crystal & space group & case & functional & off-diagonal share of the phonon thermal conductivity at room temperature from r2SCAN Boltzmann transport with one atomic species assigned a different mass [%] & four-phonon contribution to the total scattering rate of heat-carrying phonons at room temperature with one element's mass modified (BTE, r2SCAN) [%] & phonon MFP at 50% κ_L accumulation at room temperature from the r2SCAN BTE with the atomic mass of one element modified [nm] & κ_L along a at room temperature (BTE, r2SCAN, one element's mass modified) [W/m·K] & b-axis lattice thermal conductivity at room temperature (BTE, r2SCAN) with the atomic mass of one element changed [W/m·K] & c-axis lattice thermal conductivity at room temperature from the Boltzmann transport equation in r2SCAN with the atomic mass of one element altered [W/m·K] \\
\hline
chalcopyrite BeSiAs2 & I-42d & temperature: 300, mass of: Si, mass: 72.6 & Boltzmann equation in r2SCAN, with Si's mass set to 72.6 & 0.29 & 5.8 & 495.4 & 59.03 & 59.03 & 57.56 \\
rock-salt SrPo & - & temperature: 300, mass of: Sr, mass: 20.0 & Boltzmann equation in r2SCAN, with Sr's mass set to 20 & 0.84 & 17.5 & 93.5 & 8.24 & 8.24 & 8.24 \\
AgZnGaTe3 & Cm & temperature: 300, grain: 20, mass of: Te, mass: 79.0 & Boltzmann equation in r2SCAN+rVV10, with Te's mass set to 79 & 2.64 & 24.4 & 91.8 & 2.70 & 3.41 & 2.58 \\
Ca2CdAs2 & Cmc21 & temperature: 300, mass of: Ca, mass: 87.6 & Boltzmann equation in r2SCAN+rVV10, with Ca's mass set to 87.6 & 8.00 & 6.0 & 30.1 & 2.27 & 1.41 & 1.64 \\
PbCu2O2 & C2/c & temperature: 300, mass of: Cu, mass: 197.0 & Boltzmann equation in r2SCAN, with Cu's mass set to 197 & 5.32 & 23.1 & 11.9 & 2.96 & 2.08 & 2.88 \\
Zn3BeO4 & I-42m & temperature: 300, mass of: O, mass: 79.0 & Boltzmann equation in r2SCAN, with O's mass set to 79 & 0.88 & 9.5 & 78.5 & 23.00 & 23.00 & 20.21 \\
wurtzite-derived Mg2SbN3 & Cmc21 & temperature: 300, mass of: Sb, mass: 31.0 & Boltzmann equation in r2SCAN, with Sb's mass set to 31 & 0.62 & 3.0 & 151.8 & 56.78 & 62.55 & 72.00 \\
AgZn2InTe4 & I-42m & temperature: 300, mass of: Ag, mass: 63.5 & Boltzmann equation in r2SCAN, with Ag's mass set to 63.5 & 1.77 & 22.7 & 115.3 & 5.13 & 5.13 & 4.86 \\
Al2BiSb & P-4m2 & temperature: 300, mass of: Al, mass: 45.4 & Boltzmann equation in r2SCAN+rVV10, with Al's mass set to 45.4 & 0.00 & 21.0 & 345.1 & 26.01 & 26.01 & 20.46 \\
Rh2O3 & R-3c & temperature: 300, grain: 20, mass of: O, mass: 40.0 & Boltzmann equation in r2SCAN, with O's mass set to 40 & 1.00 & 3.0 & 72.9 & 40.84 & 40.84 & 46.75 \\
chalcopyrite CdSiAs2 & - & temperature: 300, mass of: Cd, mass: 24.3 & Boltzmann equation in r2SCAN, with Cd's mass set to 24.3 & 0.67 & 14.9 & 204.2 & 17.44 & 17.44 & 15.23 \\
ordered MgTe0.75S0.25 & Pmm2 & temperature: 300, mass of: S, mass: 79.0 & Boltzmann equation in r2SCAN+rVV10, with S's mass set to 79 & 0.68 & 14.3 & 100.4 & 10.38 & 8.66 & 7.89 \\